Calculated properties

At the HSE06 level, the (100) intermetallic Mg₂ScCu surface [I4/mmm] (11.1 Å film) (remark: doubtful: it includes the strain energy of another functional's geometry) shows a surface energy per unit area of 1.1 J/m².
At the HSE06 level, the point defect Mg_Sc in scandium oxide ScO₂ [C2/m] (1 in 8) (remark: doubtful: a missing or small moment may come from starting with too little spin, or none) shows a theoretical width of the largest electronic gap close to EF of 4.734 eV and a theoretical energy gap between occupied and unoccupied states of 0.000 eV.
According to WC, the rubidium gallium iodide Rb₄GaI₅ [I4] has a theoretical min. direct gap of 3.354 eV.
At the SCAN+rVV10 level, the scandium nickel germanide ScNiGe [Pnma] shows a D(E) averaged from about 0.4 eV below to about 0.4 eV above EF of 0.457 states/eV per atom.
At the r2SCAN level, the point defect Ir_Rh (site 3 of 3) in intermetallic LaRh₃ [C2/m] (1 in 27) shows an energy of substitution of -0.1 eV.
According to r2SCAN, the point defect Pb_Zn in chalcopyrite ZnSiP₂ [I4̄2d] (1 in 8) has a unit-cell parameter a of 5.450 Å, a cell parameter along the c axis of 10.48 Å, a mean dopant–neighbour distance over the 4 closest atoms of 2.693 Å and a relative change in mean atomic volume of 3.120 %.
At the HSE06 level, Zr₂Zn₂AgCu₃Se₈ [C2] shows an E_onset (α = 10 μm⁻¹) of 2.616 eV, a 589 nm reflectivity of 30.24 %, a n(589 nm) of 3.442, a k at 589 nm of 0.073, a n(193 nm) of 2.074 and a k at 193 nm of 1.765.
At the rev-vdW-DF2 level, the (100) surface of PdSn4 [P4/nbm] (12.9 Å film) (remark: doubtful: it includes the strain energy of another functional's geometry) shows a surface energy per unit area of 0.8 J/m².